Calculated properties

With HSE, we obtain for SiGe3 (P3m1) (remark: doubtful: it includes the strain energy of another functional's geometry) a mixing enthalpy (reference states: Si and Ge, both in space group P63/mmc) of 13.58 meV/atom.